Calculated properties

According to HISS, intermetallic Ba<sub>2</sub>RhNi<sub>2</sub>(10-10) (space group R-3m, #166) (film thickness 3.7 Å) (remark: doubtful: a label or description may not fit the structure that was computed) has a magnetic moment of 0.4 μB per atom. According to HSE06, intermetallic IrCo<sub>4</sub>Pt(10-10) (space group P-3m1, #164) (film thickness 9.0 Å) has a magnetic moment of 1.5 μB per atom.